HfSiO4 in I41/amd, vacancy of Si, net spin 4 μB at charge +2 and 3 μB at charge +1, in a metastable form at charge +1 / DD-r²SCAN (remark: the same atoms are lower as another defect) / mass-weighted displacement ΔQ between the charge states (+2/+1): 3.33 amu^½ Å / largest displacement of an atom between the charge states (+2/+1): 0.17 Å
4H-carborundum, Vac_C–Mg_Si complex, on the hexagonal site of C and the quasi-cubic site of Si, net spin 0 μB at charge 0 and 1 μB at charge -1 / DFT-r2SCAN / mass-weighted displacement ΔQ between the charge states (0/-1): 1.32 amu^½ Å / largest displacement of an atom between the charge states (0/-1): 0.13 Å